r2SCAN+rVV10 predicts that the reaction N-H* + MoF6 → N-MoF5* + HF on amorphous Si2N2O surface model with NH2, OH and NH groups at respective areal densities of 1.7, 3.4 and 3.4 nm⁻² (surface cell area 1.18 nm²) (remark: its edge-sharing tetrahedra may be unusually reactive; one patch of a glass that a learned potential made; other bonds change too; the slab has a lower form) has a length of the new Mo-N bond in the product of 1.90 Å.
rev-vdW-DF2 gives V4Al23 (space group P6_3/mmc, No. 194) (remark: not checked against measurements) a harmonic free energy of formation at 200 °C of -0.150 eV/atom, a harmonic free energy of formation at 300 °C of -0.146 eV/atom and a harmonic free energy of formation at 400 °C of -0.142 eV/atom.
DFT (r2SCAN) predicts that wurtzite-type AlN ((0001)-oriented film at -1% epitaxial strain, biaxial, uniform switching through the hexagonal layered (h-BN-type) phase) (remark: not checked against measurements) has a switching barrier of 522.8 meV per formula unit.
DFT (LDA) predicts that wurtzite AlN with Li on 16.7% of the cation sites and Ta on 16.7% of the cation sites (stress-free, one quasi-random Al32Li8Ta8N48 cell, single domain) (remark: the same calculation in r2SCAN+rVV10 missed its lab check; uncertain, as one strain is very soft; functionals disagree widely) has a piezoelectric constant d33 of 131.5 pm/V.